Simulation summary

We ran PBEsol ΔSCF on r2SCAN+rVV10 geometries on a surface Al atom (bonded to 6 O; 0.7 Å below the adsorbate-free surface's top heavy atom) beside reacted SiMeCl3 (split into CH3Cl2Si (on Al and O) and Cl (on Al)) on clean α-Al2O3(0001) (0.73 nm⁻² coverage) (remark: its lab check passed, but had no case like this; its calibration, in a metal, may not carry over; other products may be lower) and found that its Al 2p3/2 binding energy (referenced to the vacuum level of the adsorbate-free surface, calibrated to one measured line) is 78.62 eV. When a surface Al atom (bonded to 6 Ru and 3 Al, and to F of the adsorbate; 0.1 Å above the adsorbate-free surface's top heavy atom) beside adsorbed atomic F on bare RuAl(110) surface (1.00 nm⁻² coverage) is calculated with r2SCAN ΔSCF on r2SCAN+rVV10 geometries (remark: its lab check passed, but had no case like this; its calibration, in a metal, may not carry over), the Al 2p3/2 binding energy (referenced to the Fermi level, calibrated to one measured line) is 72.32 eV. We ran PBEsol ΔSCF on r2SCAN+rVV10 geometries on a surface Al atom (bonded to 6 Ni and 4 Al, and to Zn of the adsorbate; level with the adsorbate-free surface's top heavy atom) beside reacted ZnMe2 (split into CH3Zn (on Al and Ni) and CH3 (on Al and Ni)) on bare NiAl(110) surface (1.08 nm⁻² coverage) (remark: its lab check passed, but had no case like this; its calibration, in a metal, may not carry over; other products may be lower) and found that its Al 2p3/2 binding energy (referenced to the Fermi level, calibrated to one measured line) is 72.39 eV.